Calculated properties

## In2AgSb (space group Amm2), on the lattice of In2AuSb
r²SCAN results
mean Fermi velocity: 8.951 10⁵ m/s

## TaPdHg2 (space group P4/mmm, no. 123), in the ZrPdHg2 lattice
r²SCAN results
remark: doubtful
mean Fermi velocity: 3.510 10⁵ m/s

## MgGa2 (space group I4/mmm, no. 139)
LDA results
remark: doubtful
mean Fermi velocity: 11.15 10⁵ m/s

## MnRhNiZn (space group Pmmm, no. 47)
LDA results
remark: doubtful
mean Fermi velocity: 3.290 10⁵ m/s

## Te2Se (space group P-3m1, no. 164)
LDA results
mean Fermi velocity: 6.782 10⁵ m/s
energy relative to the P63mc structure: -14.75 meV/atom

## NbWMo2 (space group Fm-3m, no. 225), in the NbWCr2 lattice
PBEsol results
remark: doubtful
mean Fermi velocity: 7.410 10⁵ m/s

## lanthanum bismuthide (space group P4/mmm, no. 123), pressure: 4.5 GPa
PBEsol results
remark: doubtful
mean Fermi velocity: 3.801 10⁵ m/s

## D022-type trinickel aluminide
optB86b-vdW results
mean Fermi velocity: 1.818 10⁵ m/s

## MgGa3 (space group Pm-3m, no. 221)
HSE06 results
remark: doubtful
mean Fermi velocity: 14.43 10⁵ m/s

## TaCu (space group Pm-3m, no. 221)
PBEsol results
remark: doubtful
mean Fermi velocity: 3.535 10⁵ m/s

## L12 Pt3Ag (space group Pm-3m), -0.5% uniaxial strain along [110]
SCAN results
mean Fermi velocity: 4.206 10⁵ m/s

## palladium ditelluride (space group P-3m1, no. 164), shear strain of +0.75% between the [0001] and [1-100] directions
AM05 results
remark: doubtful
mean Fermi velocity: 6.329 10⁵ m/s

## Ti3Sn (space group Pm-3m), -1.6% biaxial strain in the (001) plane
r²SCAN results
mean Fermi velocity: 1.937 10⁵ m/s
energy relative to the unstrained cell: 3.168 meV/atom
mean in-plane stress, positive in tension: -1.546 GPa

## RuPtRhAl (space group F-43m, no. 216)
HSEsol results
mean Fermi velocity: 2.747 10⁵ m/s

## In2CuSn (space group Fm-3m, no. 225), pressure: 4 GPa
optB88-vdW results
remark: doubtful
mean Fermi velocity: 8.125 10⁵ m/s

## Sr2CoGe (space group R3m), +1% uniaxial strain along [0001]
SG4 results
remark: doubtful
mean Fermi velocity: 2.633 10⁵ m/s

## CuBiSb (space group I4mm), on the lattice of CuInSb
rVV10 results
remark: doubtful
mean Fermi velocity: 8.374 10⁵ m/s

## scandium bismuthide (space group Pm-3m, no. 221)
rSCAN results
remark: doubtful
mean Fermi velocity: 2.904 10⁵ m/s

## VRh3 (space group Pm-3m, no. 221), (001) in-plane biaxial strain of -0.8%
PBEsol results
mean Fermi velocity: 4.922 10⁵ m/s
energy relative to the unstrained cell: 2.664 meV/atom
mean in-plane stress, positive in tension: -4.012 GPa

## Cu3Au-type PtCu3, +3% axial strain in the [110] direction
rVV10 results
remark: doubtful
mean Fermi velocity: 5.272 10⁵ m/s

## L12 TiPt3
optB88-vdW results
mean Fermi velocity: 2.191 10⁵ m/s

## Sc2ZrPd (space group P4/mmm, no. 123), (001) in-plane biaxial strain of +1%
PBEsol results
mean Fermi velocity: 3.073 10⁵ m/s
energy relative to the unstrained cell: 1.745 meV/atom
mean in-plane stress, positive in tension: 1.317 GPa

## MnFe (space group P4/nmm)
PBEsol results
mean Fermi velocity: 1.998 10⁵ m/s

## B2 MnPd (space group Pm-3m), -1% biaxial strain in the (111) plane
r²SCAN results
remark: not the ground state; doubtful
mean Fermi velocity: 5.477 10⁵ m/s